DFT results

Formula	System	Functional	Remark	ΔE_des of the etch product [eV]
Ga2O3(010) (β phase, bare surface)	reaction GaCl3(NH3)2* + 3 H* (on O) → Ga vacancy holding 3 H + GaCl3(NH3)2(g) at a top Ga atom (originally bonded to 3 O), surface unit cell of 1.37 nm²	r2SCAN+rVV10	not checked against measurements; a state may be metastable; the surface is metastable, as it has a lower form	3.46